Computed values

formula	case	theory	remark	gas-phase electronic energy term in the Gibbs free energy barrier ΔG‡ at 25 °C [kJ/mol]	solvation part of ΔG_act (continuum model, T = 25 °C) [kJ/mol]	zero-point component ΔE_ZPE of the Gibbs activation energy at 25 °C [kJ/mol]	thermal enthalpy contribution to ΔG‡ at 25 °C [kJ/mol]	entropy correction (-TΔS) to the Gibbs activation energy at 25 °C [kJ/mol]
the aqueous cleavage of the Si-N bond of Si(NH2)2F-NHSiH3 (a cluster model of silicon nitride) by OH⁻ with N(CH3)4⁺	3 further explicit waters, etchant at 1 mol/L, its parts already together, associative path	ωB97M-V/SMD//B3LYP-D4	this method missed its lab check; probably overstates the barrier, as another protonated group would leave first; ωB97M-V's Si-N barriers are far below those from measured etch rates	70.7	-6.2	-14.1	-0.7	1.9